- amorphous In-Ga oxide (In:Ga = 1:1), Ga atom (bonded to 4 O; 3.66 Å from the defect) at an O vacancy holding one H (charge +1; as H on metal; the missing O was bonded to 3 Ga; nearest metals Ga at 1.7 Å, Ga at 2.0 Å, Ga at 2.3 Å, Ga at 3.3 Å and In at 3.5 Å): r²SCAN (remark: such values missed their lab check; a learned potential made the glass) ⁷¹Ga C_Q 13.0 MHz, asymmetry parameter of the nuclear quadrupole interaction 0.85
- amorphous form of Ga2O3, Ga atom (bonded to 4 O; 3.71 Å from the defect) at an O vacancy holding one H (charge -1; as H on metal; the missing O was bonded to 3 Ga; nearest metals Ga at 1.7 Å, Ga at 1.9 Å, Ga at 2.1 Å, Ga at 3.1 Å and Ga at 3.3 Å): r²SCAN (remark: such values missed their lab check; a learned potential made the glass; metals trap two of the electrons; includes a lasting rearrangement of the glass) ⁷¹Ga C_Q -15.2 MHz, asymmetry parameter of the nuclear quadrupole interaction 0.27